Calculated properties

trigonal Hf₂TaC₃ [P-3m1] / PBEsol (remark: without LO-TO splitting) / ω_max(Γ): 662 1/cm
Hf2TiC3 [P-3m1] / PET-OMAD-S (machine-learned potential) (remark: without LO-TO splitting) / ω_max(Γ): 668 1/cm
NbTa2C3 [I4/mmm] / r2SCAN (remark: without LO-TO splitting) / ω_max(Γ): 639 1/cm
tetragonal TaNbRu₂ [P4/mmm] / PBEsol (remark: without LO-TO splitting) / ω_max(Γ): 205 1/cm